| compound | space group | system | functional | result |
|---|---|---|---|---|
| Ba4Zr3S10 | I4/mmm | -1.5% uniaxial strain along [110] | PBE0 | cell volume per atom 26.1 Å3/atom |
| trigonal Ca₂PbI₆ | P-31m | - | PBEsol+D3(BJ) | harmonic average of the effective mass of holes over crystal directions 0.756 m_e; isotropic shear modulus μ (Hill approximation) 10.32 GPa; Young's modulus (Voigt–Reuss–Hill average) 26.58 GPa; C11 36.61 GPa; C12 11.66 GPa |
| tetragonal Zn₂GeSiN₄ | I-4 | - | HSE | theoretical minimum direct band gap 4.033 eV |
| tetragonal VCrFe | P4/nmm | - | WC | theoretical band gap E_g 0.00 eV |